Q: What does r2SCAN give for In₂NiDy (Cmcm)?
A: The near-Fermi-level density of states (DOS, window half-width ≈ 0.2 eV) is 1.020 states/eV per atom, the spin polarization near E_F is -59.84 % and the largest atomic spin magnetic moment is 4.676 μB.

Task: estimate the optB86b-vdW result for the (001) surface of SnS (P4/nmm) (11.5 Å film).
Answer: electron affinity (EA) 3.59 eV
As measured, SnS (Pnma) has an electron affinity of 3.65 eV (single crystal, 300 K, XPS and IPES).

Task: estimate the BEEF-vdW result for chlorine on the sulfur site (site 1 of 4) in Zr₂Hf₃S₈Te₂ (P3̄m1) (1-in-32 replacement).
Answer: energy of substitution -0.05 eV

Task: estimate the r2SCAN result for the (100) surface plane of Al₅W₂ (P4/mbm) (18.2-Å-thick slab).
Answer: mean nearest-neighbour (NN) spacing 2.659 Å, slab thickness d between the centres of the outermost atoms 17.32 Å and shortest interatomic distance 2.575 Å

Q: What does r2SCAN give for Ni₈B₃C (P422)?
A: The density is 8.368 g/cm3, the mean nearest-neighbour (NN) spacing is 2.093 Å, the a-axis lattice constant is 4.888 Å, the length of lattice vector c is 4.270 Å, the mean separation ⟨d⟩ between boron and its 10 closest neighbors is 2.113 Å and the mean separation ⟨d⟩ between carbon and its 10 closest neighbors is 2.097 Å.

Task: estimate the LDA result for molybdenum on the niobium site in Nb₃S₄ (P6₃/m) (1-in-12 replacement) (remark: doubtful: it includes the strain energy of another functional's geometry).
Answer: energy of substitution 0.99 eV

Task: estimate the PBEsol+DMFT result for the (010) surface of MgMnBi2S4Cl2 (C2/m) (5.7 Å film) (remark: not the ground state).
Answer: largest lasting magnetic moment of any d shell in the paramagnetic regime 4.788 μB and largest instantaneous d-shell magnetic moment 4.809 μB

Q: What does PBEsol give for Cd2Zn2Te3S (Cm)?
A: The ΔE_mix vs. P3m1 CdZnTe₂ and P3m1 CdZnS₂ is 34.62 meV/atom.